Simulation summary

r2SCAN meta-GGA run on Mo at the Σ3 (112)[1-10] symmetric tilt grain boundary (coherent twin) in bcc W, solute in place of W, solute density per area 8.13 nm⁻² finished: shortest Mo–W interatomic distance = 2.70 angstrom, shortest Mo-Mo contact = 2.74 angstrom, Bader charge of the Mo solute = 0.12 e, additional expansion perpendicular to the boundary plane vs. the clean boundary = -0.02 angstrom